Formula, Symmetry, Case, Theory, Remark, Result
baddeleyite (ZrO2), -, "N–Cl complex (N_{O}–Cl_{O}), charge -1, spin 1/2, on the O site with 4 Zr at a mean 2.21 Å and the O site with 3 Zr at a mean 2.09 Å, about C1 symmetry, nucleus: Zr with 7 O at 2.04 to 2.31 Å, 3.27 Å from the atom with the most spin", hybrid DFT (HSE06), not checked against measurements, ⁹¹Zr quadrupole coupling constant CQ -20.2 MHz; asymmetry parameter η 0.61
HfZrO4, "Pc, no. 7", "La–C complex (La_{Hf}–C_{O}), polar orthorhombic phase, Hf and Zr in alternate (001) planes, charge 0, spin 1/2, on the O site with 2 Hf and 2 Zr at a mean 2.19 Å, about C1 symmetry, nucleus: Zr with 6 O at 2.05 to 2.18 Å and 1 C at 2.59 Å, 2.59 Å from the atom with the most spin", r2SCAN on HSE06 geometries, this charge is never the stable one, ⁹¹Zr quadrupole coupling constant CQ -27.0 MHz; local spin population from Voronoi analysis 0.075 electrons